Calculated properties

We ran DFT (LDA) on monoclinic (P21/c) Hf0.5Zr0.5O2 with La on 12.5% of the cation sites and F on 6.25% of the anion sites (stress-free, one quasi-random Hf14Zr14La4O60F4 cell) (remark: not checked against measurements) and found that its mean optical dielectric constant is 4.93.

We ran DFT (r2SCAN) on an O atom (bonded to 2 In and 1 Ga; 3.93 Å from the defect) at interstitial H (charge -1; as H on metal; nearest metals In at 1.8 Å, In at 2.0 Å, Zn at 2.5 Å, Zn at 2.7 Å and In at 2.9 Å) in amorphous indium gallium zinc oxide with an atomic ratio of In:Ga:Zn = 5:1:3 (remark: not checked against measurements; a learned potential made the glass; usually not the lowest form at this charge; without the cell's charged background, about 0.2 eV higher per unit of positive charge; with the core hole its sign may differ) and found that its initial-state O 1s binding energy relative to the average for oxygen in the defect-free film is -0.36 eV and its change in the atom's initial-state O 1s binding energy on introducing the defect is -0.29 eV.

We ran optB86b-vdW on r2SCAN geometries on Bi diffusion by exchange with a vacancy in zirconium carbide (Fm-3m, cubic) (on the Zr sublattice, in a pair with one Zr vacancy) (remark: the same calculation in r2SCAN missed its lab check; an upper bound; a lower path may be missing) and found that its activation energy of diffusion at a fixed vacancy concentration is 2.72 eV.

We ran HSE06 on r2SCAN+rVV10 geometries on polar orthorhombic (space group No. 29) Hf0.5Zr0.5O2 with La on 6.25% of cation sites, compensating V_O on 1.56% and uncompensated V_O on 1.56% of O sites (unstressed, a single quasi-random Hf15Zr15La2O62 supercell, uniform P reversal in which polar and spacer layers trade places) (remark: not checked against measurements) and found that its energy barrier for polarization reversal is 54.2 meV per formula unit.

When gaseous Ti(NMe2)3(O2CH) (name: tris(dimethylamido)(formato)titanium) is calculated with B2GP-PLYP-D3(BJ)//ωB97X-D3(BJ) (remark: not checked against measurements), the IP_vert is 7.75 eV, the adiabatic ionization energy is 6.90 eV, the EA (adiabatic) is 0.50 eV and the vertical photodetachment energy of the anion is 0.94 eV.

We ran DFT (r2SCAN) on an O atom (bonded to 3 In and 1 Zn; to 3 In without the defect; 3.51 Å from the defect) at an O vacancy holding one H (charge +1; as H on metal; the missing O was bonded to 2 In and 2 Ga; nearest metals In at 2.1 Å, Ga at 2.2 Å, Ga at 2.4 Å, In at 2.5 Å and Zn at 2.9 Å) in amorphous indium gallium zinc oxide with an atomic ratio of In:Ga:Zn = 2:3:1 (remark: such values missed their lab check; a learned potential made the glass) and found that its ¹⁷O quadrupole coupling C_Q (eQV_zz/h) is 4.77 MHz and its electric field gradient asymmetry parameter is 0.51.

We ran rev-vdW-DF2 on the elementary step MoI4* → MoI3* + I* on the Si termination of tetragonal MoSi2(112) at 8.1 nm⁻² Cl precoverage (A = 1.24 nm²) (remark: this method missed its lab check on clean surfaces' barriers; the layer has a lower arrangement that the search missed; the surface itself rearranges; the layer rearranges into a higher form than its reference, and a lower one may exist; may include a further rebuilding of the surface; no saddle, and the path may rise further) and found that its peak energy of the proposed reaction pathway with respect to the gaseous reactant is 1.24 eV.

We ran r2SCAN+rVV10 on o-ZrO2 (Pca2_1) anion-codoped with N (3.12% of the anion sites) and H (3.12% of the anion sites) (no external stress, supercell composition Zr32O60N2H2) and found that its mean anion polar displacement (fluorite reference) is 0.280 Å.